DFT results

amorphous In-Ga-Zn oxide (In:Ga:Zn = 3:1:2), O atom (neighbours Zn at 2.02 Å (which has 4 O), Zn at 2.02 Å (4 O), In at 2.08 Å (5 O), In at 2.10 Å (5 O); 2.67 Å from the defect) at an O vacancy (charge +2; the missing O was bonded to 4 In; nearest metals In at 2.0 Å, In at 2.3 Å, In at 2.4 Å, In at 2.4 Å and Ga at 3.3 Å) by LAK with a full core hole on r2SCAN geometries (remark: such values missed their lab check; a learned potential made the glass; includes a lasting rearrangement of the glass) → O K-edge XAS onset shift vs. the same atom in the defect-free structure -1.57 eV, O K-edge XAS centroid shift vs. the same atom in the defect-free structure 0.17 eV
4H-SiC (space group P6<sub>3</sub>mc), Mg<sub>Si</sub>–P<sub>C</sub>, lowest-energy configuration for each charge state by r2SCAN (remark: the spin is unsure; not checked against measurements) → transition level ε(+/0) measured from the VBM 0.26 eV, pressure dependence of the (+1/0) level above E<sub>V</sub>, d(E<sub>T</sub> − E<sub>V</sub>)/dP 1 meV/GPa, ∂(E<sub>CBM</sub> − ε(+1/0))/∂P 1 meV/GPa
α-cristobalite SiO2(101) with 4.9 single silanols per nm², C atom (in C8H19HfN2; bonded to 2 H, N and C; one of 3 alike) of the adsorbed product of the step O-Hf(NEt2)3* → O-Hf(NEt2)(NEtCHMe)* + HNEt2 (earlier: Hf(NEt2)4 binds at O-H and loses NEt2 as HNEt2), coverage 0.61 per nm² by HSE06 ΔSCF on r2SCAN+rVV10 geometries (remark: not checked against measurements; the product may have lower forms) → core-level C 1s binding-energy shift (relative to C bonded to 2 H, N and C in gaseous Hf(NEt2)4, a mean over 8 such atoms) -0.06 eV
Al on Hf's site near the interface of amorphous HfO2 on amorphous Al2O3, 1.1 Å into the amorphous HfO2 from interface 2, at a site bonded to 6 O by TASK (remark: one site in one model; a metastable level in HSE06; the glass itself may hold the carrier; the same calculation in HSE06 missed its lab check) → (0/-1) charge transition level above the a-HfO<sub>2</sub> VBM 0.42 eV